The reaction O-H* + WF6 → O-WF5* + HF on TiN(111), with a full layer of O in the places of the next N, and H on one O in three (0.93 nm² cell) was studied in r2SCAN+rVV10, where its length of the new W-O bond in the product equals 2.03 Å.